First-principles data

Formula  Space group  System  Theory  Remark  Result
enstatite (MgO3Si)  -  holes  r²SCAN + SOC  The holes are so heavy that they may hop rather than move in bands, which the calculation assumes  Seebeck coefficient at 900 K and a carrier concentration of 1e+18 cm⁻³ 798 uV/K; Seebeck coefficient at 900 K and a carrier concentration of 1e+19 cm⁻³ 600 uV/K; Seebeck coefficient at 900 K and a carrier concentration of 1e+20 cm⁻³ 401 uV/K; Seebeck coefficient at 900 K and a carrier concentration of 1e+21 cm⁻³ 200 uV/K
AlCu4In3Se8  P1, No. 1  electrons in the conduction band  HSE06 + SOC  -  Seebeck coefficient at 900 K and a carrier concentration of 1e+18 cm⁻³ -364 uV/K; Seebeck coefficient at 900 K and a carrier concentration of 1e+19 cm⁻³ -183 uV/K; Seebeck coefficient at 900 K and a carrier concentration of 1e+20 cm⁻³ -66 uV/K
AgNO3  R3c, No. 161  electrons in the conduction band  r²SCAN + SOC  -  Seebeck coefficient at 900 K and a carrier concentration of 1e+18 cm⁻³ -722 uV/K; Seebeck coefficient at 900 K and a carrier concentration of 1e+19 cm⁻³ -523 uV/K; Seebeck coefficient at 900 K and a carrier concentration of 1e+20 cm⁻³ -327 uV/K; Seebeck coefficient at 900 K and a carrier concentration of 1e+21 cm⁻³ -144 uV/K
CuAu-ordered Ga2AsP  P-4m2  electrons  r²SCAN + SOC  -  Seebeck coefficient at 900 K and a carrier concentration of 1e+18 cm⁻³ -672 uV/K; Seebeck coefficient at 900 K and a carrier concentration of 1e+19 cm⁻³ -475 uV/K; Seebeck coefficient at 900 K and a carrier concentration of 1e+20 cm⁻³ -287 uV/K; Seebeck coefficient at 900 K and a carrier concentration of 1e+21 cm⁻³ -131 uV/K
AsBaF  Cmcm, No. 63  electrons in the conduction band  HSE06 + SOC  -  Seebeck coefficient at 900 K and a carrier concentration of 1e+18 cm⁻³ 0 uV/K; Seebeck coefficient at 900 K and a carrier concentration of 1e+19 cm⁻³ 0 uV/K; Seebeck coefficient at 900 K and a carrier concentration of 1e+20 cm⁻³ 0 uV/K; Seebeck coefficient at 900 K and a carrier concentration of 1e+21 cm⁻³ 3 uV/K
YAB (YAl3(BO3)4)  R32  holes  r²SCAN + SOC  The holes are so heavy that they may hop rather than move in bands, which the calculation assumes  Seebeck coefficient at 900 K and a carrier concentration of 1e+18 cm⁻³ 961 uV/K; Seebeck coefficient at 900 K and a carrier concentration of 1e+19 cm⁻³ 763 uV/K; Seebeck coefficient at 900 K and a carrier concentration of 1e+20 cm⁻³ 565 uV/K; Seebeck coefficient at 900 K and a carrier concentration of 1e+21 cm⁻³ 369 uV/K
GaLuO3  P63/mmc, No. 194  electrons in the conduction band  HSE06 + SOC  -  Seebeck coefficient at 900 K and a carrier concentration of 1e+18 cm⁻³ -501 uV/K; Seebeck coefficient at 900 K and a carrier concentration of 1e+19 cm⁻³ -306 uV/K; Seebeck coefficient at 900 K and a carrier concentration of 1e+20 cm⁻³ -134 uV/K
NaI  Fm-3m  holes  r²SCAN + SOC  -  Seebeck coefficient at 900 K and a carrier concentration of 1e+18 cm⁻³ 767 uV/K; Seebeck coefficient at 900 K and a carrier concentration of 1e+19 cm⁻³ 569 uV/K; Seebeck coefficient at 900 K and a carrier concentration of 1e+20 cm⁻³ 372 uV/K; Seebeck coefficient at 900 K and a carrier concentration of 1e+21 cm⁻³ 188 uV/K
Ba3Cd2Sb4  C2/m, No. 12  electrons in the conduction band  HSE06 + SOC  -  Seebeck coefficient at 900 K and a carrier concentration of 1e+18 cm⁻³ -15 uV/K; Seebeck coefficient at 900 K and a carrier concentration of 1e+19 cm⁻³ -18 uV/K; Seebeck coefficient at 900 K and a carrier concentration of 1e+20 cm⁻³ -42 uV/K; Seebeck coefficient at 900 K and a carrier concentration of 1e+21 cm⁻³ -28 uV/K
AlO4Ta  Pnc2, No. 30  electrons in the conduction band  r²SCAN + SOC  The electrons are so heavy that they may hop rather than move in bands, which the calculation assumes  Seebeck coefficient at 900 K and a carrier concentration of 1e+18 cm⁻³ -865 uV/K; Seebeck coefficient at 900 K and a carrier concentration of 1e+19 cm⁻³ -667 uV/K; Seebeck coefficient at 900 K and a carrier concentration of 1e+20 cm⁻³ -468 uV/K; Seebeck coefficient at 900 K and a carrier concentration of 1e+21 cm⁻³ -270 uV/K
AlAs8Ga7  F-43m, No. 216  holes  r²SCAN + SOC  -  Seebeck coefficient at 900 K and a carrier concentration of 1e+18 cm⁻³ 624 uV/K; Seebeck coefficient at 900 K and a carrier concentration of 1e+19 cm⁻³ 435 uV/K; Seebeck coefficient at 900 K and a carrier concentration of 1e+20 cm⁻³ 249 uV/K; Seebeck coefficient at 900 K and a carrier concentration of 1e+21 cm⁻³ 106 uV/K
Ba3CF7O3Sc  Cmcm, No. 63  electrons in the conduction band  r²SCAN + SOC  The electrons are so heavy that they may hop rather than move in bands, which the calculation assumes  Seebeck coefficient at 900 K and a carrier concentration of 1e+18 cm⁻³ -827 uV/K; Seebeck coefficient at 900 K and a carrier concentration of 1e+19 cm⁻³ -629 uV/K; Seebeck coefficient at 900 K and a carrier concentration of 1e+20 cm⁻³ -430 uV/K; Seebeck coefficient at 900 K and a carrier concentration of 1e+21 cm⁻³ -227 uV/K
O2Pr2S  P-3m1, No. 164  electrons in the conduction band  DFT-HSE06  -  Seebeck coefficient at 900 K and a carrier concentration of 1e+18 cm⁻³ -645 uV/K; Seebeck coefficient at 900 K and a carrier concentration of 1e+19 cm⁻³ -447 uV/K; Seebeck coefficient at 900 K and a carrier concentration of 1e+20 cm⁻³ -255 uV/K; Seebeck coefficient at 900 K and a carrier concentration of 1e+21 cm⁻³ -104 uV/K
AgGaSe4Zn2  I-42m, No. 121  electrons in the conduction band  HSE06 + SOC  -  Seebeck coefficient at 900 K and a carrier concentration of 1e+18 cm⁻³ -380 uV/K; Seebeck coefficient at 900 K and a carrier concentration of 1e+19 cm⁻³ -194 uV/K; Seebeck coefficient at 900 K and a carrier concentration of 1e+20 cm⁻³ -66 uV/K
CuAu-ordered Ga2SbAs  P-4m2  electrons  r²SCAN + SOC  The undoped crystal's own electrons and holes change the coefficient by 10 μV/K or more up to 10¹⁸ per cm³ at 600 K and up to 10¹⁹ at 900 K, and the second set's often at heavier doping and lower temperature too. Those values hang on the gap, and on giving electrons and holes the same relaxation time. r2SCAN usually makes a gap too narrow. HSE06 gives these bands a gap of 0.47 eV  Seebeck coefficient at 900 K and a carrier concentration of 1e+18 cm⁻³ -134 uV/K; Seebeck coefficient at 900 K and a carrier concentration of 1e+19 cm⁻³ -207 uV/K; Seebeck coefficient at 900 K and a carrier concentration of 1e+20 cm⁻³ -128 uV/K
AuGaO2  R-3m, No. 166  electrons in the conduction band  HSE06 + SOC  -  Seebeck coefficient at 900 K and a carrier concentration of 1e+18 cm⁻³ -438 uV/K; Seebeck coefficient at 900 K and a carrier concentration of 1e+19 cm⁻³ -336 uV/K; Seebeck coefficient at 900 K and a carrier concentration of 1e+20 cm⁻³ -156 uV/K